* Ag2Cu3In (space group Cm), (010) surface, 7.6 Å film: GGA-PBEsol electron work function 4.31 eV
* Ti$_{3}$NbRu$_{4}$ (space group P4/mmm), (1 1 0) facet, 10.8 Å thick: r2SCAN+rVV10 electron work function 4.63 eV
* NbCoTe$_{2}$ (space group Cmce), atomically thin sheet, 1L: r²SCAN electron work function 4.53 eV
* Hf$_{3}$Pd$_{2}$NiGaAl$_{2}$ (space group Amm2), (0 1 0) facet, 12.2 Å thick: HSE electron work function 4.12 eV
* Ba2AgCu (space group P21/m), (010) surface, 9.3 Å film: r²SCAN electron work function 2.47 eV
* Fe$_{2}$Al (space group I4$_{1}$/amd), (0 0 1) facet, 5.6 Å thick: GGA-PBEsol electron work function 4.46 eV
* WCuAl (space group P3$_{1}$12), (11$\bar{2}$0) facet, 8.8 Å thick: GGA-PBEsol electron work function 4.49 eV
* Mg$_{4}$Sc$_{5}$Al (space group P4/mmm), (1 1 0) facet, 7.4 Å thick: HISS electron work function 3.89 eV
* Fe$_{3}$B$_{2}$ (space group P4/mbm), (1 0 1) facet, 3.8 Å thick: HSE (remark: doubtful) electron work function 4.41 eV
* Zn$_{2}$ZrGe$_{2}$ (space group Cmcm), (0 0 1) facet, 3.8 Å thick: GGA-PBEsol electron work function 4.41 eV
* Sc$_{3}$Au$_{2}$Ga$_{4}$ (space group C2/m), (0 0 1) facet, 7.3 Å thick: HSE12s electron work function 4.24 eV
* Mg$_{2}$PdAl (space group P6$_{3}$/mmc), (0001) facet, 12.9 Å thick: BLYP electron work function 2.76 eV
* Rh$_{2}$ZnGe (space group Fm$\bar{3}$m), (1 1 0) facet, 4.2 Å thick: r2SCAN+D3(BJ)-ATM electron work function 4.78 eV
* Pd$_{2}$AuBi$_{4}$ (space group R$\bar{3}$m), (10$\bar{1}$1) facet, 3.9 Å thick: DFT-LDA electron work function 4.34 eV
* Ni$_{2}$ZrGe$_{2}$ (space group P4/nmm), (1 0 0) facet, 7.6 Å thick: GGA-PBEsol electron work function 4.22 eV
* TiTaWRu (space group P4mm), (110) surface, 13.3 Å film: mTASK electron work function 4.01 eV
* BaAg$_{2}$GaSn (space group P4/nmm), (1 0 0) facet, 4.7 Å thick: r²SCAN electron work function 3.26 eV
* Mg$_{2}$Ag$_{2}$In, slab cut parallel to the (100) plane, ~8 Å thick, indexed on the ordered crystal's axes, outermost Ag replaced by Au: HSE electron work function 3.93 eV
* CoNi2Al4 (space group C2/m), (100) surface, 13.1 Å film: vdW-DF3-opt2 (remark: doubtful: the k-mesh, or the interpolation on it, may be too coarse) electron work function 4.43 eV
* TaReSi (space group P$\bar{6}$2m), (10$\bar{1}$0) facet, 17.8 Å thick: r2SCAN+SOC electron work function 4.60 eV
* Cd6SSe5 (space group Cmmm), (100) surface, 8.4 Å film: GGA-PBEsol (remark: doubtful) electron work function 5.13 eV
* TaZn3 (space group P63/mmc), (0001) surface, 6.7 Å film: r2SCAN+SOC electron work function 4.40 eV
* Nb (niobium metal), slab cut parallel to the (001) plane, slab thickness of about 14 Å: HSE electron work function 4.68 eV
* VRh$_{2}$Pt (space group Ama2), (1 0 0) facet, 8.6 Å thick: HSE electron work function 5.23 eV